DFT results

Formula	Case	Theory	Remark	Segregation energy E_seg (zero: solute substituting in bulk RuAl, negative: bound) [eV]
Cu_Ru at the Σ5 (310)[001] STGB of CsCl-type RuAl	substituting on the most compressed Ru site, one solute atom per 0.84 nm²	r²SCAN	not checked against measurements	0.63